Simulation summary

Sr2HgPBi (space group P-1), substitutional As impurity at the Bi site (AsBi), 1 in 6
functional: DFT-PBEsol
calculated gap between filled and empty levels: 0.000 eV